Relaxed structures from a DFT study of Hf on Zr's site next to Ta on Zr's site in ZrO2 (P21/c)

They can include metastable forms, forms that only their symmetry keeps from distorting, and reference structures, such as a clean host or a free molecule. Many lattices were held, and may come from another functional. Learned potentials proposed many of the starting structures, and made any amorphous part.

A supercell with the defect (1 Hf, 96 O, 1 Ta and 46 Zr atoms, charge +1), relaxed in r2SCAN:
144
Lattice="-4.2917 -10.4497 -5.2508 4.2917 -10.4497 5.2508 -11.1685 5.2249 5.2802" pbc="T T T"
Zr -3.375 -10.219 -3.724
O -4.96 -9.118 -2.743
O -4.524 -11.816 -2.54
O -4.487 -6.569 -2.498
O -2.659 -14.787 -1.835
O -7.755 -9.572 -1.848
O -2.627 -9.56 -1.825
O -2.621 -4.318 -1.822
Zr -6.048 -10.665 -1.497
Zr -6.052 -5.445 -1.51
Zr -3.815 -13.276 -1.096
Zr -8.961 -8.064 -1.095
Zr -3.817 -8.054 -1.095
O -2.108 -17.392 -0.793
O -7.256 -12.157 -0.788
O -2.111 -12.162 -0.793
O -12.433 -6.918 -0.761
O -7.254 -6.942 -0.786
O -2.106 -6.936 -0.794
O -0.226 -19.658 -0.13
O -5.382 -14.407 -0.133
O -0.243 -14.404 -0.127
O -10.54 -9.176 -0.109
O -5.387 -9.184 -0.111
O -0.238 -9.169 -0.124
O -10.536 -3.952 -0.105
O -5.324 -3.95 -0.099
O -0.284 -3.901 -0.107
O -4.91 -11.719 0.12
O -10.072 -6.502 0.137
O -4.92 -6.495 0.137
O -3.048 -13.962 0.799
O -8.192 -8.75 0.795
O -3.047 -8.729 0.807
O -13.355 -3.508 0.824
O -8.187 -3.523 0.803
O -2.955 -3.474 0.834
Zr -1.337 -18.072 1.109
Zr -6.489 -12.843 1.116
Zr -1.336 -12.845 1.109
Zr -11.641 -7.616 1.125
Zr -6.49 -7.615 1.121
Zr -1.333 -7.614 1.103
Zr -11.638 -2.387 1.128
Zr -6.489 -2.392 1.122
Ta -1.342 -2.368 1.106
Zr -4.243 -15.46 1.528
Zr 0.901 -15.458 1.518
Zr -9.402 -10.23 1.538
Zr -4.243 -10.227 1.536
Zr 0.906 -10.229 1.523
Zr -9.4 -5.007 1.538
Zr -4.241 -5.006 1.544
Zr 0.897 -4.996 1.51
Zr -4.264 0.222 1.518
O -2.535 -16.585 1.841
O -7.692 -11.356 1.849
O -2.528 -11.344 1.839
O -2.537 -6.115 1.834
O -2.502 -0.976 1.798
O -7.686 -0.901 1.849
O -12.853 -6.133 1.864
O -7.693 -6.134 1.855
O -0.714 -3.804 2.438
O -5.811 -14.336 2.51
O -0.666 -14.332 2.511
O -10.98 -9.112 2.525
O -5.815 -9.102 2.521
O -0.655 -9.1 2.511
O -10.974 -3.887 2.525
O -5.816 -3.88 2.519
O -5.808 1.336 2.512
O -0.204 -6.543 2.75
O -5.351 -17.019 2.763
O -10.514 -11.795 2.77
O -5.346 -11.789 2.756
O -0.185 -11.794 2.76
O -10.506 -6.567 2.769
O -5.339 -6.551 2.763
O -10.504 -1.34 2.767
O -5.34 -1.337 2.759
O -8.627 -14.763 3.436
O -3.467 -14.776 3.43
O 1.68 -9.566 3.436
O -8.629 -9.542 3.433
O -3.475 -9.548 3.435
O -8.63 -4.319 3.436
O -3.481 -4.324 3.43
O -8.63 0.905 3.439
Zr -6.918 -15.893 3.749
Zr -6.92 -10.67 3.747
Zr -1.768 -10.67 3.739
Zr -1.781 -5.452 3.743
Zr -12.084 -10.669 3.753
Zr -12.069 -5.444 3.76
Zr -6.923 -5.442 3.754
Zr -12.081 -0.213 3.755
Zr -6.92 -0.223 3.751
Zr 0.481 -13.272 4.145
Zr 0.475 -8.056 4.149
Zr -9.832 -13.28 4.171
Zr -4.674 -13.284 4.157
Zr -9.834 -8.058 4.169
Zr -4.685 -8.057 4.165
Zr -9.833 -2.831 4.165
Zr -4.682 -2.828 4.165
Zr -9.829 2.388 4.168
O -8.125 -12.154 4.484
O -2.954 -12.168 4.469
O 2.23 -12.184 4.515
O -8.128 -6.928 4.492
O -2.969 -6.932 4.471
O -8.123 -1.71 4.48
O -1.095 -9.183 5.144
O -6.253 -9.179 5.152
O -6.251 -3.952 5.155
O -10.941 -11.726 5.401
O -5.774 -11.723 5.388
O -0.61 -11.725 5.384
O -10.938 -6.492 5.403
O -5.785 -6.499 5.404
O -0.626 -6.505 5.384
O -5.782 -1.273 5.392
O -10.937 -1.246 5.391
O -11 3.92 5.456
O 1.256 -8.763 6.045
O -9.067 -8.739 6.071
O -3.907 -8.739 6.059
O -9.067 -3.514 6.073
O -3.904 -3.516 6.058
O -9.067 1.707 6.06
Zr -7.358 -7.618 6.386
Zr -2.2 -7.616 6.374
Zr -7.357 -2.392 6.381
Zr -5.11 -10.231 6.787
Zr -5.11 -5.002 6.796
O -8.555 -11.346 7.115
O -8.56 -6.136 7.145
O -3.404 -6.129 7.105
O -8.564 -0.893 7.104
O -6.679 -9.108 7.784
O -6.701 -3.899 7.789
O -6.223 -6.553 8.057
Hf -7.779 -5.431 9.002
